With BEEF-vdW, we obtain for a neutral phosphorus vacancy defect (Vac_P) (site 1 of 3) in monoclinic Ga5AlN3P3 in Cm (36-atom supercell, referenced to the pure elements) (remark: doubtful: it includes the strain energy of another functional's geometry) a defect formation enthalpy ΔH_f of 2.10 eV.

Calculations on a neutral silver vacancy defect (Vac_Ag) (12-fold site) in triclinic SrAg9Zn3 in P-1 (26-atom supercell, referenced to the pure elements) with HSE06 (remark: doubtful: it includes the strain energy of another functional's geometry) yield a defect formation enthalpy ΔH_f of 0.77 eV.

With HSE06, we obtain for a neutral yttrium vacancy defect (Vac_Y) (6-fold site) in rhombohedral Y7CoI12 in R-3 (40-atom supercell, referenced to the pure elements) (remark: doubtful: it includes the strain energy of another functional's geometry) a defect formation enthalpy ΔH_f of 1.12 eV.

Calculations on a neutral H interstitial in Zn2CdTe3 in Cmc21 (36-atom cell, from the pure elements) with LDA (remark: doubtful: it includes the strain energy of another functional's geometry) yield a defect formation enthalpy ΔH_f of 1.50 eV.

With r²SCAN, we obtain for a neutral Nb vacancy in Nb4Pt5Ge5 in P1 (28-atom cell, from the pure elements) a defect formation enthalpy ΔH_f of 3.68 eV.

Calculations on a neutral N interstitial in Ca3IrSn3 in P-1 (28-atom cell, from the pure elements) with PET-OMat-S (machine-learned potential) yield a defect formation enthalpy ΔH_f of 0.20 eV.

With HSE06, we obtain for a neutral zirconium vacancy defect (Vac_Zr) in orthorhombic ZrAuInSn in Pmmm (32-atom supercell, referenced to the pure elements) (remark: doubtful: it includes the strain energy of another functional's geometry) a defect formation enthalpy ΔH_f of 1.31 eV.

With MACE-MPA-0 (machine-learned potential), we obtain for a neutral lanthanum vacancy defect (Vac_La) (next to 2 Al, 6 Ga and 4 La) in triclinic La3Ga3Al in P-1 (28-atom supercell, referenced to the pure elements) a defect formation enthalpy ΔH_f of 2.38 eV.

Calculations on a neutral hafnium-on-gallium antisite defect (Hf_Ga) (next to 4 Ga, 2 Hf and 6 Ti) in orthorhombic HfTi5Ga6 in Immm (36-atom supercell, referenced to the pure elements) with r2SCAN+SOC (remark: doubtful: it includes the strain energy of another functional's geometry) yield a defect formation enthalpy ΔH_f of 1.80 eV.

Calculations on a neutral scandium vacancy defect (Vac_Sc) in cubic Sc3SnO in Pm-3m (35-atom supercell, referenced to the pure elements) with PBEsol yield a defect formation enthalpy ΔH_f of 0.46 eV.

Calculations on a neutral zinc vacancy defect (Vac_Zn) (next to 6 Ga and 4 Zn) in monoclinic LaZn5Ga7 in C2 (26-atom supercell, referenced to the pure elements) with r2SCAN+rVV10 yield a defect formation enthalpy ΔH_f of -0.04 eV.

With r²SCAN, we obtain for a neutral iridium vacancy defect (Vac_Ir) in tetragonal MgTaIr2 in P4/mmm (32-atom supercell, referenced to the pure elements) a defect formation enthalpy ΔH_f of 2.10 eV.

Calculations on a neutral Ge vacancy (site 2 of 4) in SnSi7Ge8 in P3m1 (32-atom cell, from the pure elements) with mBEEF (remark: doubtful: it includes the strain energy of another functional's geometry) yield a defect formation enthalpy ΔH_f of 3.96 eV.

Calculations on a neutral Cu interstitial in CuAsSe in Pnma (24-atom cell, from the pure elements) with WC (remark: doubtful: it includes the strain energy of another functional's geometry) yield a defect formation enthalpy ΔH_f of 1.09 eV.

With PET-MAD-S 1.6 (machine-learned potential), we obtain for a neutral silicon-on-ruthenium antisite defect (Si_Ru) (12-fold site) in cubic Zr4Ru7Si6 in Im-3m (34-atom supercell, referenced to the pure elements) a defect formation enthalpy ΔH_f of -0.31 eV.

With r2SCAN-L, we obtain for a neutral vanadium vacancy defect (Va_V) (site 1 of 2) in rhombohedral V2HfTa2C5 in R3m (40-atom supercell, referenced to the pure elements) (remark: doubtful: it includes the strain energy of another functional's geometry) a defect formation enthalpy ΔH_f of 4.42 eV.

With r²SCAN, we obtain for a neutral In vacancy (next to 1 N) in In3NP2 in P3m1 (under +0.8% of biaxial strain in the (0001) plane ({111} on the underlying cubic axes), 24-atom cell, from the pure elements) (remark: doubtful: it includes the strain energy of another functional's geometry) a defect formation enthalpy ΔH_f of 3.94 eV.

With PBEsol, we obtain for a neutral Pt-on-Ni antisite in Y3Pt2Ni in P21/m (24-atom cell, from the pure elements) a defect formation enthalpy ΔH_f of -1.55 eV.

With r²SCAN, we obtain for a neutral native germanium interstitial (Ge_i) in trigonal SnGeS2Se2 in P3m1 (24-atom supercell, referenced to the pure elements) (remark: doubtful: it includes the strain energy of another functional's geometry) a defect formation enthalpy ΔH_f of 0.02 eV.

With HSE06, we obtain for a neutral Sb interstitial in Zr5Sb3 in P63/mcm (48-atom cell, Sb-rich) (remark: doubtful: it includes the strain energy of another functional's geometry) a defect formation enthalpy ΔH_f of -1.94 eV.

Calculations on a neutral silver vacancy defect (Vac_Ag) in orthorhombic Na4Ag2SbBi in Amm2 (32-atom supercell, referenced to the pure elements) with r²SCAN yield a defect formation enthalpy ΔH_f of 0.86 eV.

Calculations on a neutral Cd vacancy (site 4 of 4) in Cd4SnS3Te2 in Cm (30-atom cell, from the pure elements) with PET-OMat-S (machine-learned potential) yield a defect formation enthalpy ΔH_f of 0.45 eV.

Calculations on a neutral molybdenum vacancy defect (Va_Mo) (site 1 of 3) in trigonal Mo3VSe4Te4 in P3m1 (36-atom supercell, referenced to the pure elements) with r2SCAN+rVV10 yield a defect formation enthalpy ΔH_f of 4.12 eV.

Calculations on a neutral native oxygen interstitial (O_i) in hexagonal SrHOI in P63mc (32-atom supercell, referenced to the pure elements) with r²SCAN yield a defect formation enthalpy ΔH_f of 0.35 eV.